Simulation summary

The (0001) surface plane of hexagonal Na₃TaNb₂O₆ in P6₃/mmc was studied in DFT-r2SCAN, where its ionization energy equals 2.5 eV. Within r2SCAN+U, the (001) surface of MnTe2O5 in Pbcn is found to have an ionization energy of 4.4 eV. The (10-11) surface plane of β-magnesium arsenide in P-3m1 was studied in r2SCAN+rVV10, where its ionization energy equals 4.0 eV. Within r2SCAN+rVV10, the (112) surface of BeSiN2 in P-4m2 is found to have an ionization energy of 6.4 eV. The (10-14) surface plane of rhombohedral MgMnO₂ in R-3m was studied in r2SCAN+U, where its ionization energy equals 3.9 eV. Within DFT-r2SCAN, the (111) surface of Ba2Sn in Fm-3m is found to have an ionization energy of 2.2 eV. Within DFT-r2SCAN, the (20-3) surface plane of monoclinic Li₂Sr₄(O₂)₅ in C2/m is found to have an ionization energy of 4.9 eV. The (110) surface plane of monoclinic Ag₂Zn₂ThSiO₄(AsO₄)₂ in C2/c was studied in DFT-r2SCAN, where its ionization energy equals 5.8 eV. The (100) surface plane of tetragonal HfSn₂O₄ in P4₂/mbc was studied in DFT-r2SCAN, where its ionization energy equals 4.7 eV. The (11-22) surface plane of hexagonal LaSb (lanthanum antimonide) in P-6m2 was studied in DFT-r2SCAN, where its ionization energy equals 3.9 eV. The (010) surface plane of monoclinic NaCaHgAlS₄ in Pc was studied in DFT-PBEsol, where its ionization energy equals 5.2 eV. Within r2SCAN+rVV10, the (100) surface of Sb4O5Cl2 in P21/c is found to have an ionization energy of 6.8 eV. The (0001) surface plane of rhombohedral Sn₂Se₃ (tin sesquiselenide) in R-3 was studied in DFT-r2SCAN, where its ionization energy equals 5.1 eV. The (110) surface plane of cubic La₃Ga₃Al₂O₁₂ in Ia-3d was studied in DFT-r2SCAN, where its ionization energy equals 6.2 eV. Within DFT-r2SCAN, the (001) surface of NaCoPtO4 in P4122 (no spin) is found to have an ionization energy of 5.1 eV. The (100) surface plane of orthorhombic GaHf₂SbO₈ in Immm was studied in DFT-r2SCAN, where its ionization energy equals 8.0 eV.